Within DFT-r2SCAN, In₃ZnRh₄ [P4/mmm] is found to have a mean Bader charge (Rh) of -0.64 e, a mean Bader charge (Zn) of 0.45 e and a mean Bader charge (In) of 0.70 e. Ga₂La₈Si [C2/m] was studied in DFT-r2SCAN, where its mean Bader charge (La) equals 0.70 e, its mean Bader charge (Ga) equals -1.78 e and its mean Bader charge (Si) equals -2.00 e. Within r2SCAN+rVV10, Cs₂SiSeS₂ [C2/m] is found to have a mean Bader charge (Cs) of 0.81 e, a mean Bader charge (Si) of 2.56 e, a mean Bader charge (Se) of -1.33 e and a mean Bader charge (S) of -1.43 e. Na2PaNpTe4 [P2/m] was studied in r2SCAN+rVV10, where its mean Bader charge (Na) equals 0.85 e, its mean Bader charge (Pa) equals 1.77 e, its mean Bader charge (Np) equals 1.60 e and its mean Bader charge (Te) equals -1.27 e. TlAuBr2 [C2/m] was studied in r2SCAN+rVV10, where its mean Bader charge (Tl) equals 0.68 e, its mean Bader charge (Au) equals 0.20 e and its mean Bader charge (Br) equals -0.44 e. Within r2SCAN+rVV10, C₁₃H₁₆ClCuN₃O₃ [P1̄] is found to have a mean Bader charge (N) of -1.34 e, a mean Bader charge (H) of 0.17 e, a mean Bader charge (Cu) of 1.12 e, a mean Bader charge (C) of 0.35 e, a mean Bader charge (O) of -1.22 e and a mean Bader charge (Cl) of -0.74 e. KGdCu2F8 [I422] was studied in r2SCAN+U, where its mean Bader charge (K) equals 0.90 e, its mean Bader charge (Gd) equals 2.38 e, its mean Bader charge (Cu) equals 1.42 e and its mean Bader charge (F) equals -0.76 e. Within DFT-r2SCAN, Mn2Ir6B [Fm-3m] is found to have a mean Bader charge (Mn) of 1.07 e, a mean Bader charge (Ir) of -0.41 e and a mean Bader charge (B) of 0.30 e. Within DFT-r2SCAN, Ni₂CrMo [I4/mmm] is found to have a mean Bader charge (Mo) of 0.36 e, a mean Bader charge (Cr) of 0.62 e and a mean Bader charge (Ni) of -0.49 e. Within DFT-r2SCAN, Cu₂NbTiGe₄ [P4mm] is found to have a mean Bader charge (Ti) of 1.34 e, a mean Bader charge (Nb) of 1.08 e, a mean Bader charge (Cu) of -0.12 e and a mean Bader charge (Ge) of -0.54 e. Within DFT-r2SCAN, BiY₃Li₄S₈ [R3̄m] is found to have a mean Bader charge (Li) of 0.91 e, a mean Bader charge (Y) of 2.02 e, a mean Bader charge (Bi) of 1.39 e and a mean Bader charge (S) of -1.39 e. orthorhombic lanthanum titanium trioxide [Pnma] was studied in r2SCAN+U, where its mean Bader charge (La) equals 2.12 e, its mean Bader charge (Ti) equals 2.04 e and its mean Bader charge (O) equals -1.39 e. C₆H₂O₂N₂Cl₂ [P1̄] was studied in r2SCAN+rVV10, where its mean Bader charge (C) equals 0.24 e, its mean Bader charge (H) equals 0.11 e, its mean Bader charge (O) equals -0.40 e, its mean Bader charge (N) equals -0.25 e and its mean Bader charge (Cl) equals -0.18 e. Within r2SCAN+U, UCdKCl₆ [P3̄1c] is found to have a mean Bader charge (K) of 0.89 e, a mean Bader charge (Cd) of 1.24 e, a mean Bader charge (U) of 2.15 e and a mean Bader charge (Cl) of -0.71 e. TiHf₂C₂ [C2/m] was studied in DFT-r2SCAN, where its mean Bader charge (Hf) equals 1.60 e, its mean Bader charge (Ti) equals 1.22 e and its mean Bader charge (C) equals -2.22 e. ordered ZnTe₀.₅Se₀.₅ [I4̄2d] was studied in r2SCAN+rVV10, where its mean Bader charge (Zn) equals 0.71 e, its mean Bader charge (Te) equals -0.60 e and its mean Bader charge (Se) equals -0.82 e.